Calculated properties

Sn$_{2}$HfS$_{5}$Se in Cm, sheet, 1 layer / rev-vdW-DF2 / formation energy -0.76 eV/atom
SrN2 in I4/mmm, neutral N vacancy, 24-atom cell / PBE / density of states within about 0.4 eV of the Fermi level 0.544 states/eV per atom
NbTa$_{2}$C$_{3}$(10$\bar{1}$0) slab in P$\bar{3}$m1, 8.2 Å film / PET-OMat-S (machine-learned potential) / surface energy 3.04 J/m2
elemental cadmium(110) slab in I4/mmm, 13.6 Å film / PBEsol / work function 4.01 eV; vs observed: Cd (hexagonal close packed, P63/mmc): work function = 4.22 eV
L11 PtCo(11$\bar{2}$0) slab, 6.8 Å film / PBE / surface energy 1.99 J/m2
NiFeB$_{2}$(100) slab in Pmn2$_{1}$, 9.2 Å film / PBE (remark: doubtful) / surface energy 2.97 J/m2
Ti4C3N in R-3m / PBEsol / volume 9.7 Å³/atom
Hf$_{3}$Si$_{3}$N$_{8}$ in Pm / PET-OMat-S (machine-learned potential) / highest zone-centre vibration of the computed cell 976.6 cm⁻¹
L12 Pd$_{3}$Fe(111) slab, 9.0 Å film / r2SCAN / net magnetic moment 1.09 μB/atom
PdAuSn8 in C222 / PBEsol / volume 24.2 Å³/atom
CoFeB$_{2}$(010) slab in Amm2, 4.3 Å film / SevenNet-0 (machine-learned potential) / surface energy 2.61 J/m2
WGeSi(110) slab in I4mm, 13.9 Å film / PBE / density of states at the Fermi level 0.619 states/eV per atom
ZnMg$_{3}$Cd$_{4}$Te$_{8}$ in I$\bar{4}$m2 / RPBE / volume 36.5 Å³/atom
AgCuAl in Imm2, (100) surface, 4.5 Å film / r2SCAN+rVV10 (remark: doubtful: it includes the strain energy of another functional's geometry) / surface energy 1.64 J/m2
HfZrO4 in Pc, neutral Zr vacancy, 24-atom cell, from the pure elements / PBE / formation energy 15.55 eV
calcium diiodide(001) slab in Pnnm, 4.5 Å film / r2SCAN / surface energy 0.19 J/m2